HSE06 ΔSCF on r2SCAN geometries gives a F dopant on a C site paired with a Ti dopant on a Si site in 4H-CSi (4H polytype, charge +1, on the C site with 4 Si at 1.88 to 1.90 Å and the Si site with 4 C at 1.88 to 1.89 Å, atom: C with 3 Si at 1.86 to 1.88 Å and 1 Ti at 1.98 Å, 2.0 Å from the defect) (remark: such values missed their lab check) a C 1s binding energy shift with respect to the corresponding site in the pristine bulk of -0.07 eV and a C 1s BE shift referenced to the mean over C sites in the pristine host of -0.09 eV.
HSE06 ΔSCF on r2SCAN+rVV10 geometries predicts that a C atom (in a molecule with no bond to the surface; bonded to 2 H and 2 C) of intact adsorbed (3-aminopropyl)triethoxysilane on β-Si3N4(0001) termination carrying 6.0 NH2 + 6.0 NH per nm² (0.67 nm⁻² coverage) (remark: not checked against measurements) has a core-level C 1s binding-energy shift (relative to C bonded to 2 H and 2 C in gaseous APTES) of -0.84 eV.
PBEsol ΔSCF on r2SCAN+rVV10 geometries predicts that a C atom (in C12H33HfN4; bonded to 3 H and C; one of 4 alike) of reacted Hf(NEtMe)4 (turned into C12H33HfN4 (with H from the slab, on O)) on hydroxylated bixbyite In2O3(111) substrate with 3.4 × 10¹⁴ bridging OH groups/cm² (0.56 nm⁻² coverage) (remark: not checked against measurements; other products may be lower) has a C 1s binding energy shift relative to C bonded to 3 H and one C in gas-phase Hf(NEtMe)4 of -0.72 eV.
RPBE ΔSCF on r2SCAN+rVV10 geometries predicts that a C atom (bonded to H and 2 C) of intact adsorbed Pt(MeCp)Me3 on Ru(0001) with a quarter monolayer of atomic oxygen adsorbed at hcp hollows in a (2×2) arrangement (0.99 nm⁻² coverage) (remark: not checked against measurements; partly dissociated, with a bond stretched by over 18%) has a core-level C 1s binding-energy shift (relative to C bonded to H, 2 C and Pt in gaseous Pt(MeCp)Me3, 1.43, 1.43 and 2.33 Å from its heavy neighbours, after adding the adsorbate-free surface's work function) of -1.62 eV.